At the HSE03 level, bismuth ferrite in R3c, No. 161 (at 5 GPa) shows a computed Eg^dir of 2.947 eV and a max. atomic spin moment ms of 3.883 Bohr magnetons. Measurements on BiFeO3 (R3c) at ambient pressure find an ordered moment of 3.75 μB (for Fe).
At the HSE06@PBE level, CdS4Se2Zn5 in P3m1, No. 156 shows a computed Eg^dir of 2.273 eV.